Computed values

Formula & Space group & System & Functional & Lattice thermal conductivity along c at 300 K by the Boltzmann equation in r2SCAN [W/(m K)] \\
\hline
monoclinic ordered Mg$_{0.5}$Cd$_{0.5}$Te$_{0.25}$Se$_{0.75}$ & Cm & temperature: 300 & r2SCAN+rVV10 & 4.33 \\
monoclinic NaAgGa$_2$O$_4$ & Pc & temperature: 300 & DFT-r2SCAN & 3.24 \\
orthorhombic CsNdZnTe$_3$ & Cmcm & temperature: 300 & r2SCAN+rVV10 & 0.87 \\
rhombohedral ordered MgSe$_{0.5}$S$_{0.5}$ & R-3m & temperature: 300 & r2SCAN+rVV10 & 6.01 \\